- PtSnHfSe6 (#146), ultrathin sheet, 1 layer: optB88-vdW computed band gap 0.94 eV
- Sc2S3 (#70): HISS computed band gap 2.49 eV [measured: band gap = 2.8 eV]
- Co5Pd (P-3m1), (11-20) surface, 7.6 Å film: DFT-HSE06 computed band gap 0.00 eV
- Pt3Sc2Mg2 (10-11) (#166), 11.6 Å film: DFT-HSE06 computed band gap 0.00 eV